First-principles data

| Crystal | Symmetry | Functional | d_Al–As (4 nearest As) [Å] | Force constant k of the Al–As stretch (4 nearest As atoms) [eV/Å²] |
|---|---|---|---|---|
| zinc-blende AlAs | F-43m | HSE06 | 2.46 | 5.9 |